Calculations on substitutional chlorine on the oxygen site neighboring an oxygen monovacancy in m-zirconia (charge 0, spin 1/2, on the O site with 3 Zr at a mean 2.09 Å and the O site with 3 Zr at a mean 2.09 Å, about C1 symmetry, nucleus: Cl with 4 Zr at 2.42 to 3.11 Å and 2 O at 2.69 to 2.71 Å, part of the defect, 2.42 Å from the atom with the most spin) with r2SCAN on HSE06 geometries yield a ³⁵Cl nuclear quadrupole coupling constant e²qQ/h of 10.9 MHz and a spin density integrated over the atom's Voronoi cell of 0.034 electrons.